First-principles data

| Formula | Symmetry | Method | Remark | Magnetization M [μ_B/atom] |
|---|---|---|---|---|
| K3TbP2O8 | P-3m1 | DFT-r2SCAN | 4f moments left out | 0.00 |
| BeZn3Te4 | I-42m | r²SCAN+rVV10 | - | 0.00 |
| Ir8Tc | I4/mmm | r²SCAN+rVV10 | - | 0.00 |
| Hg2CdTe3 | Cc | r²SCANh | - | 0.00 |
| Ti2NpO6 | C2/m | DFT-HSE06 | the magnetic order is undecided | 0.00 |
| In15WSb8P8 | C2 | r²SCAN+rVV10 | - | 0.00 |
| bixbyite In2O3 | Ia-3 | DFT-HSE06 | - | 0.00 |
| GaCo4Fe2Si | R-3m | DFT-r2SCAN | - | 1.38 |
| Ba4SnSb4 | P42/nmc | r²SCAN+rVV10 | - | 0.00 |
| Fe3Tc7 | P2_1 | DFT-r2SCAN | the magnetic order is undecided | 0.59 |
| Sc3SiN2 | P6_3/mmc | DFT-PBEsol | - | 0.00 |
| body-centered cubic SF6 | - | DFT-r2SCAN | - | 0.00 |